First-principles data

- Hf8O15F2 in P-1: r2SCAN ΔH_f -3.8 eV per atom
- Mg2CuIn8 in P4/mmm, (112) surface: r2SCAN specific surface energy 0.5 J/m2
- Be4Ti9C9 in R-3m: r2SCAN density 4.65 g/cm^3, E_hull (compound itself excluded from the hull) 26 meV per atom, cohesive energy per atom 6.51 eV per atom, DOS(E_F) 0.24 per eV per atom
- VSiO3 in R-3: r²SCAN+U V/N 9 A^3/atom
- BiPd2 in I4/mmm: r2SCAN modulus of rigidity 22 GPa, Young's modulus (Y) 63 GPa
- Nb5MoC6 in Cmcm: LDA modulus of rigidity 211 GPa, Young's modulus (Y) 525 GPa
- Sc4NaAs2Te3 in P6_3/mmc: r2SCAN total magnetic moment per atom 0.0 μB per atom
- skutterudite-type nickel triphosphide, (100) slab, spin polarisation off: r2SCAN WF 5.2 eV